Calculated properties

- NaTl2InCl6 (space group P21/c): r2SCAN+rVV10 theoretical minimum direct band gap 3.66 eV, theoretical E<sub>g</sub> (with SOC) 3.55 eV